## Ta5Nb5C2N3 [P3m1]
PBEsol results
electronic DOS in a window of about ±0.4 eV centered on the Fermi energy: 0.383 states/eV per atom
isotropic shear modulus μ (Hill approximation): 128.7 GPa
E_VRH: 331.8 GPa
elastic stiffness constant C11: 457.8 GPa
elastic stiffness constant C12: 145.3 GPa
elastic stiffness constant C13: 175.6 GPa